DD-PBE0 on HSE06 geometries run on wurtzite AlN (space group P63mc), Sc on Al's site next to Zr on Al's site, charge 0, spin 1/2, about C1 symmetry, nucleus: Al with 4 N at 1.84 to 1.91 Å, 5.35 Å from the atom with the most spin (remark: the isotropic part lacks core polarization) finished: isotropic ²⁷Al hyperfine coupling a = 15.4 MHz, axial ²⁷Al hyperfine coupling b (A∥ = a + 2b) = 0.74 MHz
HSE06 run on α-alumina (space group R-3c, #167), point defect Os_Al, charge -2, spin 1/2, about C1 symmetry, nucleus: Al with 6 O at 1.74 to 2.05 Å, 3.53 Å from the atom with the most spin (remark: this charge is never the stable one; the isotropic part lacks core polarization) finished: isotropic ²⁷Al hyperfine coupling a = 6.41 MHz, axial ²⁷Al hyperfine coupling b (A∥ = a + 2b) = 0.84 MHz